Computed values

At the optB88-vdW//rev-vdW-DF2 level, the reaction MoCl4* + Si* -> MoCl3* + SiCl* on silicon-terminated tetragonal MoSi2(112) precovered with 16.9 Si/nm² (1.24 nm² cell) (remark: the same calculation in rev-vdW-DF2 missed its lab check on clean surfaces' barriers; the layer has a lower arrangement that the search missed; the surface itself rearranges; the layer rearranges into a lower form than its reference; the clean surface's value is doubtful) shows an ETS(covered) − ETS(clean), both relative to the gas phase of -0.26 eV.
According to r²SCAN ΔSCF on r²SCAN+rVV10 geometries, a C atom (bonded to O and Co, and to 3 Ir of the surface) of intact adsorbed Co(CO)3(NO) on Ir(111), with a quarter layer of O in fcc hollows (2×2) (coverage 0.98 per nm²) (remark: not checked against measurements; partly dissociated, with a bond stretched by over 18%; at best metastable, as a reacted form is lower) has a C 1s CLS with the bare substrate's work function added, vs. gaseous Co(CO)3(NO) (C site bonded to O and Co) of -2.97 eV, an initial-state part of the C 1s shift (relative to C bonded to O and Co in gaseous Co(CO)3(NO), after adding the adsorbate-free surface's work function) of 0.67 eV and a final-state (screening) part of the C 1s shift (relative to C bonded to O and Co in gaseous Co(CO)3(NO), after adding the adsorbate-free surface's work function) of -3.64 eV.
At the ωB97M-V//ωB97X-D3(BJ) level, the gas-phase proton-transfer reaction SiCl(CH3)3 + HBr → SiBr(CH3)3 + HCl shows a ΔH of reaction at 298 K of 4.0 kJ mol⁻¹, a free enthalpy of reaction ΔrG at 100 °C and 1 bar of 4.4 kJ mol⁻¹, a free enthalpy of reaction ΔrG at 200 °C and 1 bar of 4.5 kJ mol⁻¹, a free enthalpy of reaction ΔrG at 300 °C and 1 bar of 4.5 kJ mol⁻¹ and a free enthalpy of reaction ΔrG at 400 °C and 1 bar of 4.6 kJ mol⁻¹.
According to harmonic transition-state theory on optB88-vdW//rev-vdW-DF2, the reaction Al(dmap)Cl* → Al(dmap)* + Cl* on Al/Cu-terminated θ-CuAl2(101) (dmap: 1-dimethylamino-2-propoxide) (remark: the same calculation in rev-vdW-DF2 missed its lab check on barriers) has a log10 k_fwd (s⁻¹) at 200 °C of 6.9, a log10 k_fwd (s⁻¹) at 300 °C of 7.9, a log10 k_fwd (s⁻¹) at 400 °C of 8.6 and a base-10 logarithm of the per-site reverse rate constant in s⁻¹ at 300 °C and unit coverages of 10.6.
According to HSE06-D3(BJ)//r²SCAN+rVV10, the reaction O-H* + AlMe3 → O-AlMe2* + CH4 (first ligand exchange) on Si(111), with one OH on each top Si atom (1.15 nm² cell) (remark: its k-points omit Γ, so the gap may be too wide) has a vacuum-aligned lowest empty level of the slab after reaction and purge of any gaseous product of -3.57 eV.
According to HSE06+D3(BJ)//r²SCAN+rVV10, a 2-atom Mn cluster on hydroxylated monoclinic HfO2(-111), with 2.3 terminal OH and 2.3 bridging OH per nm² (lowest form found, unreacted with the surface) (remark: the same calculation in r2SCAN+rVV10 missed its lab check; may include a change of the surface itself) has an energy released per atom when isolated adatoms aggregate into the cluster (positive if exothermic) of 0.51 eV, a dissociation energy for loss of one atom as an isolated adatom of 1.02 eV and an Eb = (E_slab + n E_atom − E_cluster/slab)/n of 1.49 eV.
According to ωB97M-V/SMD//B3LYP-D4, the aqueous cleavage of the Hf-N bond of Hf(NH2)3-NHHf(NH2)3 (a cluster model of a nitrogen-rich nitride of Hf) by H2O2 (keeping its O-O bond) (3 further explicit waters, etchant at 1 mol/L, a path on which the metal first binds the new group) (remark: this method missed its lab check; rough, as its top isn't a saddle; the metal has fewer neighbors than in many solids, so may react far more easily than its film; the metal may hold too few waters; ωB97M-V's barriers on metals are below measured ones; forms with a further bridge, which can be much lower, were left out) has a decadic logarithm of the Eyring–Polanyi rate per bond in s⁻¹ at 25 °C with etchant at 1 mol dm⁻³ of 3.6.
According to DD-RSH-CAM, Se_O in tetragonal germanium dioxide has a ZPL energy for hole capture by the 0 charge state of 2.72 eV, a reorganisation energy λ for hole capture by a centre of charge 0 of 0.97 eV, an average phonon energy ⟨ħω⟩ for hole trapping at a defect of charge 0 of 69 meV, a Huang–Rhys factor S (lower bound, hole capture, q = 0) of 14.2, a classical hole capture barrier (q = 0) of 0.79 eV and an Eem (radiative h⁺ capture, initial charge 0) of 1.75 eV.